Simulation summary

[MACE-MPA-0 (machine-learned potential)] W2InGaO8 (Imm2): lowest optical phonon at the zone centre (negative if imaginary) = 76.16 cm⁻¹
[HSE03] Sc2AgIn (P4/mmm), at 1 GPa: lowest optical phonon at the zone centre (negative if imaginary) = 93.75 cm⁻¹
[r²SCAN] CdBe2S2Se (Imm2), -0.8% uniaxial strain along [100]: lowest optical phonon at the zone centre (negative if imaginary) = 85.50 cm⁻¹, mean electronic relative permittivity = 5.590, long-wavelength refractive index (mean over directions) = 2.364
[LDA] β-plumbic oxide (P4_2/mnm), +0.75% uniaxial strain along [100] (remark: doubtful: the cells may differ in a second way, such as a distortion that only some of them made, so their differences needn't come from the stated change): lowest optical phonon at the zone centre (negative if imaginary) = 89.03 cm⁻¹
[PBEsol] Cs4Br3I (Cmmm), on the lattice of Fr4Br3I: lowest optical phonon at the zone centre (negative if imaginary) = 25.13 cm⁻¹, mean electronic relative permittivity = 2.622, long-wavelength refractive index (mean over directions) = 1.619
[HSE06] TiTaPtAl3 (Amm2): lowest optical phonon at the zone centre (negative if imaginary) = 77.53 cm⁻¹
[r²SCAN] Mg4TaNbN6 (Cm), at 7.5 GPa: lowest optical phonon at the zone centre (negative if imaginary) = 135.6 cm⁻¹, mean electronic relative permittivity = 5.870, long-wavelength refractive index (mean over directions) = 2.423
[r2SCAN+D3(BJ)] HfPtSe3Te (P3m1), +1.5% biaxial strain in the (0001) plane, other dimensions held: lowest optical phonon at the zone centre (negative if imaginary) = 19.91 cm⁻¹